r2SCAN+rVV10 with HSE06 band edges run on orthorhombic GdScO3 (100)/cubic AlSb (110) interface (remark: 4f levels left out) finished: valence band discontinuity ΔE_v (positive if higher in GdScO3) = -3.23 eV, conduction band discontinuity ΔE_c (positive if higher in GdScO3) = 1.50 eV
r2SCAN+rVV10 run on Ca4N2S in Cmcm finished: volume per atom = 19 Å³ per atom
r2SCAN+rVV10 with HSE06 band edges run on cubic PbTe (111)/orthorhombic Cs2S3 (110) interface finished: valence band discontinuity ΔE_v (positive if higher in PbTe) = 0.418 eV, conduction band discontinuity ΔE_c (positive if higher in PbTe) = -1.61 eV
r2SCAN+rVV10 run on monoclinic AlGa3N4 (010) [wurtzite (11-20)] covered by cubic Al (100), lattice match 2 finished: d_min (film–substrate) = 1.89 Å, dipole-induced potential shift at the interface = 0.176 eV
r2SCAN+rVV10 run on MgO (001)–Re (0001) interface (remark: this method failed a lab check: a work of adhesion's change between two substrates) finished: interface separation energy = 0.870 J/m2, work of adhesion W_ad (at most 2γ_metal) = 0.867 J/m2, angle of contact = 137 deg
r2SCAN+rVV10 run on Fm-3m Ag(111) on Pnma BaCO3(100) (remark: this method failed a lab check: work of separation) finished: work of separation per unit area = 0.522 J/m2
r2SCAN+rVV10 with HSE06 band edges run on Fm-3m YB12(111) on P63/mmc SrAgP(10-10) (remark: this method failed a lab check: a barrier's change between two metals on one substrate) finished: barrier height Φ_Bn = 1.24 eV, barrier height Φ_Bp = -0.293 eV
r2SCAN+rVV10 run on orthorhombic YScO3 (110) covered by hexagonal AlN (11-20) finished: work of separation per unit area = 2.69 J/m2, d_min (film–substrate) = 1.76 Å, dipole-induced potential shift at the interface = 2.02 eV
r2SCAN+rVV10 with HSE06 band edges run on hexagonal AuSn (10-10)/orthorhombic InGaN2 (010) [wurtzite (10-10)] (remark: this method failed a lab check: a barrier's change between two metals on one substrate) finished: barrier height Φ_Bn = 0.0710 eV, barrier height Φ_Bp = 1.52 eV
r2SCAN+rVV10 with HSE06 band edges run on cubic MgS (100)/tetragonal Ba2ZrS4 (001) interface, lattice match 2 finished: valence band discontinuity ΔE_v (positive if higher in MgS) = 0.207 eV, conduction band discontinuity ΔE_c (positive if higher in MgS) = 2.68 eV
r2SCAN+rVV10 run on P6322 Ni3N(0001) on Fm-3m CaO(100) finished: d_min (film–substrate) = 1.93 Å, dipole-induced potential shift at the interface = 3.45 eV
r2SCAN+rVV10 run on cubic Pt (110) covered by cubic Li (110), lattice match 4 finished: work of separation per unit area = 3.81 J/m2, d_min (film–substrate) = 2.42 Å, Φ(Li) − Φ(Pt) = -2.10 eV
r2SCAN+rVV10 with HSE06 band edges run on trigonal SrMg2As2 (0001)/TiO2 (100) (P42/mnm) interface finished: valence band discontinuity ΔE_v (positive if higher in SrMg2As2) = 2.90 eV, conduction band discontinuity ΔE_c (positive if higher in SrMg2As2) = 1.38 eV
r²SCAN run on a-Y0.5Zr0.5O1.5N0.17/4H-SiC (remark: a learned potential made the glass) finished: mass density of the insulator = 5.09 g/cm^3, relative permittivity of the insulating film at optical frequencies = 4.34
r2SCAN+rVV10 with HSE06 band edges run on monolayer WS2 on Rh(110) (remark: this method failed a lab check: a barrier's change between two contacts, against spectra) finished: barrier height Φ_Bn = 0.925 eV, barrier height Φ_Bp = 1.14 eV
r2SCAN+rVV10 with HSE06 band edges run on trigonal BaMg2Bi2 (0001)/rhombohedral MgTiO3 (01-12) interface, lattice match 2 finished: valence band discontinuity ΔE_v (positive if higher in BaMg2Bi2) = 4.49 eV, conduction band discontinuity ΔE_c (positive if higher in BaMg2Bi2) = -0.205 eV
r²SCAN run on Ru on top of InGaP2 (001) finished: energy per unit interface area = 0.632 J/m2
r2SCAN+rVV10 with HSE06 band edges run on R3m BaTiO3(11-20) on Pm-3m BaSnO3(100), fit 3 finished: valence band discontinuity ΔE_v (positive if higher in BaTiO3) = -0.207 eV, conduction band discontinuity ΔE_c (positive if higher in BaTiO3) = 0.876 eV
r2SCAN+rVV10 run on tetragonal Sr2TiO4 (001) covered by tetragonal Sn (100) (remark: this method failed a lab check: work of separation) finished: work of separation per unit area = 0.635 J/m2
r2SCAN+rVV10 run on rhombohedral RbDyO2 (10-14) covered by cubic KH (110) finished: work of separation per unit area = 0.417 J/m2, d_min (film–substrate) = 2.33 Å, dipole-induced potential shift at the interface = -0.562 eV
r2SCAN+rVV10 with HSE06 band edges run on P3121 GeO2(10-11) on C2/c LiTa3O8(110) finished: valence band discontinuity ΔE_v (positive if higher in GeO2) = -0.355 eV, conduction band discontinuity ΔE_c (positive if higher in GeO2) = 0.172 eV
HSE06 with spin–orbit coupling run on Zn0.875Cd0.125O/Zn0.8125Mg0.1875O heterojunction, pseudomorphic on ZnO(10−10) finished: conduction band discontinuity ΔE_c (positive if higher in Zn0.8125Mg0.1875O) = 0.494 eV, computed band gap E_g of Zn0.875Cd0.125O = 2.15 eV, computed band gap E_g of Zn0.8125Mg0.1875O = 2.84 eV
HSE06 with spin–orbit coupling run on CdSe/Zn0.4375Cd0.1875Mg0.375S0.1875Se0.5Te0.3125 on Zn0.125Cd0.875Se(001) finished: conduction band discontinuity ΔE_c (positive if higher in Zn0.4375Cd0.1875Mg0.375S0.1875Se0.5Te0.3125) = 0.751 eV, valence band discontinuity ΔE_v (positive if higher in CdSe) = -0.193 eV, computed band gap E_g of CdSe = 1.37 eV, computed band gap E_g of Zn0.4375Cd0.1875Mg0.375S0.1875Se0.5Te0.3125 = 1.93 eV
r2SCAN+rVV10 with HSE06 band edges run on cubic SrHg (111)/trigonal CaMg2As2 (0001) (remark: this method failed a lab check: a barrier's change between two metals on one substrate) finished: barrier height Φ_Bn = 0.939 eV, barrier height Φ_Bp = 0.903 eV